{"formula": "ordered Si0.5Ge0.25Sn0.25", "sg": "P3m1, trigonal", "xc": "DFT (PBEsol)", "remark": "without LO-TO splitting", "top optical phonon [cm-1]": 430}
{"formula": "cubic TiC", "case": "at 5 GPa", "xc": "MACE-MPA-0 (machine-learned potential)", "remark": "without LO-TO splitting", "top optical phonon [cm-1]": 480}